PET-OMat-S (machine-learned potential) run on nickelous oxide in R-3m, #166, biaxially strained by +2% in the (11-20) plane finished: energy relative to the unstrained cell = 7.589 meV/atom, mean in-plane stress, positive in tension = 6.532 GPa
MEAM (force field) run on aluminium nitride, biaxially strained by -0.8% in the (10-10) plane finished: energy relative to the unstrained cell = 1.250 meV/atom, mean in-plane stress, positive in tension = -2.397 GPa
SevenNet-l3i5 (machine-learned potential) run on MnBaSb₂ in I4/mmm, #139, +3.6% [110]/[001] shear strain (remark: not the ground state) finished: energy relative to the unstrained cell = 2.060 meV/atom, shear stress = 0.592 GPa
PET-OMAD-S (machine-learned potential) run on Ru₃NbZr₂Si₃ in Amm2, #38, -3% [010] uniaxial strain, lateral dimensions fixed finished: energy relative to the unstrained cell = 14.33 meV/atom, uniaxial stress, positive in tension = -10.55 GPa
SevenNet-0 (machine-learned potential) run on AlInN₂ in P3m1, #156, (0001) in-plane biaxial strain of +1%, no out-of-plane cell relaxation finished: energy relative to the unstrained cell = 3.109 meV/atom, mean in-plane stress, positive in tension = 3.665 GPa
PBEsol run on ZnMgO₂ in P4mm, #99, +1.5% [001] uniaxial strain, lateral dimensions fixed finished: energy relative to the unstrained cell = 1.564 meV/atom, uniaxial stress, positive in tension = 3.791 GPa
SevenNet-0 (machine-learned potential) run on TiSe2O6 in P21/c, +3% biaxial strain in the (100) plane, other dimensions held finished: energy relative to the unstrained cell = 6.093 meV/atom, mean in-plane stress, positive in tension = 1.999 GPa
LDA run on SnGeF₈ in C2/m, #12, +2% [010] uniaxial strain, lateral dimensions fixed finished: energy relative to the unstrained cell = 4.115 meV/atom, uniaxial stress, positive in tension = 5.578 GPa
r2SCAN run on wurtzite indium monophosphide, +1.6% axial strain in the [1-100] direction finished: energy relative to the unstrained cell = 1.734 meV/atom, uniaxial stress, positive in tension = 1.502 GPa
PBEsol run on AlIn₃Sb₄ in R3m, #160, (0001) in-plane biaxial strain of +4.5%, no out-of-plane cell relaxation finished: energy relative to the unstrained cell = 40.55 meV/atom, mean in-plane stress, positive in tension = 3.917 GPa
GFN1-xTB (tight binding) run on Ti2NbVN4 in C2/m, +1.6% biaxial strain in the (100) plane, other dimensions held finished: energy relative to the unstrained cell = 7.479 meV/atom, mean in-plane stress, positive in tension = 8.343 GPa
PBEsol run on Al₂GaIn₃N₆ in Cm, #8, -3% axial strain in the [100] direction finished: energy relative to the unstrained cell = 7.623 meV/atom, uniaxial stress, positive in tension = -5.958 GPa
PET-MAD-S 1.6 (machine-learned potential) run on ZrHf₃O₈ in P-4m2, #115, biaxially strained by -2% in the (100) plane finished: energy relative to the unstrained cell = 9.004 meV/atom, mean in-plane stress, positive in tension = -6.779 GPa
SevenNet-0 (machine-learned potential) run on hexagonal lanthanum sesquioxide, (0001) in-plane biaxial strain of +1%, no out-of-plane cell relaxation finished: energy relative to the unstrained cell = 3.043 meV/atom, mean in-plane stress, positive in tension = 2.871 GPa
PBE run on tungsten(IV) sulfide, nanosheet, biaxial in-plane strain ε = -2% finished: energy relative to the unstrained cell = 13.82 meV/atom, mean in-plane stress, positive in tension = -3.836 N/m
PBE run on lead zirconate titanate 50/50 in Pmm2, #25, biaxially strained by -1.5% in the (100) plane finished: energy relative to the unstrained cell = 3.767 meV/atom, mean in-plane stress, positive in tension = -2.792 GPa
SevenNet-l3i5 (machine-learned potential) run on NiCo₂Ti₃Si₃ in Amm2, #38, biaxially strained by +2.25% in the (001) plane finished: energy relative to the unstrained cell = 10.30 meV/atom, mean in-plane stress, positive in tension = 5.509 GPa
LDA run on GaIn₂N₃ in P-3m1, #164, biaxially strained by +0.75% in the (10-10) plane finished: energy relative to the unstrained cell = 1.270 meV/atom, mean in-plane stress, positive in tension = 2.612 GPa
PBE run on Si4GeC3 in Cm, -0.75% uniaxial strain along [010] (remark: doubtful) finished: energy relative to the unstrained cell = 0.629 meV/atom
PBEsol run on Mg₂AsI in R3m, #160, -1.5% axial strain in the [11-20] direction finished: energy relative to the unstrained cell = 0.825 meV/atom, uniaxial stress, positive in tension = -0.558 GPa
PBEsol run on ZrRuN2 in R-3m, +3.6% shear strain between [0001] and [1-100] finished: energy relative to the unstrained cell = 9.125 meV/atom, shear stress = 7.871 GPa
PBE run on alpha-AlF3 in R-3c, +2% biaxial strain in the (0001) plane finished: energy relative to the unstrained cell = 1.791 meV/atom, mean in-plane stress, positive in tension = 1.238 GPa
LDA run on AlGaN₂ in P4/mmm, #123, biaxially strained by +1.6% in the (001) plane finished: energy relative to the unstrained cell = 6.013 meV/atom, mean in-plane stress, positive in tension = 6.655 GPa
PBEsol run on L10 FeNi, biaxially strained by +2% in the (001) plane (remark: doubtful) finished: energy relative to the unstrained cell = 6.851 meV/atom
rev-vdW-DF2 run on Sc₂Ge₂Te₅ in P-3m1, #164, (0001) in-plane biaxial strain of +2.4%, no out-of-plane cell relaxation finished: energy relative to the unstrained cell = 9.019 meV/atom, mean in-plane stress, positive in tension = 2.064 GPa
PET-OMat-S (machine-learned potential) run on orthorhombic MgSiN2 in Pna21, +1.2% uniaxial strain along [010] finished: energy relative to the unstrained cell = 1.009 meV/atom, uniaxial stress, positive in tension = 2.465 GPa
PBEsol run on Pb₂Ni₃S₂ in R-3m, #166, biaxially strained by -1.5% in the (0001) plane finished: energy relative to the unstrained cell = 3.267 meV/atom, mean in-plane stress, positive in tension = -1.966 GPa
r²SCAN+rVV10 run on Th₂N₂BrCl in P2₁/m, #11, biaxially strained by -1.5% in the (001) plane finished: energy relative to the unstrained cell = 4.378 meV/atom, mean in-plane stress, positive in tension = -2.376 GPa
Stillinger-Weber (force field) run on Zn₃SSe₂ in I-4m2, #119, -2% axial strain in the [001] direction finished: energy relative to the unstrained cell = 1.873 meV/atom, uniaxial stress, positive in tension = -1.359 GPa
MACE-MPA-0 (machine-learned potential) run on Ni₅Co₄Fe₂Mn in Pmm2, #25, biaxially strained by -0.8% in the (001) plane finished: energy relative to the unstrained cell = 1.008 meV/atom, mean in-plane stress, positive in tension = -1.841 GPa
PBEsol run on BiSbS₃, nanosheet, in-plane uniaxial ε = -0.75%, ⊥ shortest lattice translation finished: energy relative to the unstrained cell = 0.359 meV/atom, uniaxial stress, positive in tension = -0.537 N/m
MACE-MPA-0 (machine-learned potential) run on SnSiO4 in I41md, -1.2% biaxial strain in the (001) plane finished: energy relative to the unstrained cell = 2.909 meV/atom, mean in-plane stress, positive in tension = -3.891 GPa